Simulation summary

| Crystal | Space group | System | Functional | Remark | Result |
|---|---|---|---|---|---|
| silanol-terminated SiO2 (α-cristobalite, (101) face) with 4.9 single ≡Si–OH sites per nm² | - | surface Si atom (bonded to 3 O, and to O of the adsorbate; 1.4 Å below the adsorbate-free surface's top heavy atom) beside the adsorbed product of the step OH* + MeSO3H → O3SMe* + H2O, coverage 0.61 per nm² | PBEsol ΔSCF on r2SCAN+rVV10 geometries | its lab check passed, but had no case like this; the product may have lower forms | Si 2p3/2 core-level binding energy (CLBE, from the surface's pre-adsorption vacuum level, aligned to one measured peak) 108.83 eV; E_B(Si 2p3/2) − E_B(substrate Si 2p3/2) 0.43 eV |
| diamond cubic silicon | - | cadmium substitutional (CdSi), charge -1, spin 1/2, about Cs symmetry, nucleus: Si with 4 Si at 2.36 Å, 3.72 Å from the atom with the most spin, mean of 2 alike | DD-PBE0 on HSE06 geometries | sensitive to the k-mesh | site spin magnetisation (Voronoi-cell integration) 0.034 electrons |
| amorphous Si3N4 surface with 4.3 NH2 nm⁻² and 4.3 NH nm⁻² | - | reaction N-H* + MoO2Cl2 → N-MoO2Cl* + HCl at a full inhibitor layer of dichlorodimethylsilane (bound by SiMe2Cl2 + H* → SiC2H6Cl* + HCl; 2.6 per nm²), less one molecule per cell,, 1.16 nm² cell | r2SCAN+rVV10 | not checked against measurements; from a constrained structure, not a true saddle; its edge-sharing tetrahedra may be unusually reactive; one patch of a glass that a learned potential made; the products lie above the transition state; the slab has a lower form | transition-state level, with the zero of energy at the separated reactants -0.58 eV |
| reaction Rh(EtCp)(cod)* + H* → Rh(cod)* + EtCpH* on Rh(211) | - | EtCpH: 1-ethylcyclopentadiene, cod: 1,5-cyclooctadiene | RPBE//rev-vdW-DF2 | the barrier may be far too high, as the path may not begin at the reactant's lowest pose; only an estimate, as no saddle converged | E_a relative to separately adsorbed reactants 1.16 eV |
| amorphous InGaZnO4 (a-InGaZnO4) | - | O atom (bonded to 1 In, 1 Ga and 2 Zn; to 1 In, 1 Ga and 1 Zn without the defect; 2.51 Å from the defect) at an O vacancy holding one H (charge -1; as H on metal; the missing O was bonded to 3 In and 1 Zn; nearest metals In at 2.1 Å, Zn at 2.3 Å, In at 2.5 Å, In at 2.8 Å and Ga at 3.0 Å) | HSE06 on r2SCAN geometries | such values missed their lab check; a learned potential made the glass; it may ionize in a larger cell; metals trap two of the electrons, and in HSE06 such forms are almost never as stable as charge +1; includes a lasting rearrangement of the glass | nuclear quadrupole coupling constant C_Q of ¹⁷O 3.11 MHz |
| clean (0001) surface of ruthenium | - | surface Ru atom (bonded to 9 Ru, and to C of the adsorbate; level with the adsorbate-free surface's top heavy atom) beside intact adsorbed HCHO, coverage 0.99 per nm² | r2SCAN+rVV10 | - | shortest Ru–Ru bond length 2.61 Å; max. Ru-Ru bond distance 2.75 Å; bond length between surface Ru and adsorbate C 2.12 Å |
| parallel-stacked bilayer InSe in the AbbA BccB configuration | - | at -1% biaxial strain, sites lettered from the bottom, anions in capitals | HSE06-D3(BJ) on r2SCAN+rVV10 geometries | not checked against measurements | electrostatic potential difference (vacuum above minus vacuum below) -3.4 mV |
| HfZrO4 | Pc | W on Hf's site, an ordered alloy, in its lowest form at each charge | r2SCAN | not checked against measurements | defect relaxation volume in charge state +1 at E_F = E_VBM -4.1 Å³; relaxation volume ΔV_rel of the +1 charge state, Fermi energy at the conduction band edge -2.1 Å³ |
| Ni2In3 | P-3m1, no. 164 | - | RPBE + Boltzmann transport | the same calculation in r2SCAN missed its lab check | electron mean free path λ along a at 295 K, from the ρλ product and the phonon-limited resistivity 16.0 nm; electron mean free path λ along c at 295 K, from the ρλ product and the phonon-limited resistivity 16.3 nm; current-weighted electron MFP along a at 295 K 17.1 nm; c-axis electron mean free path at 295 K (current-weighted average) 17.4 nm |
| β-gallium oxide | C2/m, no. 12 | sulfur dopant on an oxygen site (SO), threefold (two octahedral Ga neighbors) O site, neutral, 1e20 defects/cm³, averaged over directions | HSE06 (partly with r2SCAN force constants) + T-matrix and Boltzmann transport | the same calculation in r2SCAN missed its lab check; probably a little high, from the phonon mesh | lattice thermal conductivity suppression (1 − κ_L/κ_L,0) at 300 K 6.8 %; increase in thermal resistivity at 300 K 4.5 m K/kW |
| IrCl(CO)3* + Si* -> Ir(CO)3* + SiCl* on Ir (111) | - | - | rev-vdW-DF2 | this method puts whole depositions too far uphill | reaction energy for separately adsorbed reactants and products -0.69 eV |
| Al_5 cluster adsorbed on Mo(110) | - | unreacted with the surface | RPBE | the same calculation in r2SCAN+rVV10 missed its lab check | energy of the heaped or upright form less the flat-lying form 0.75 eV |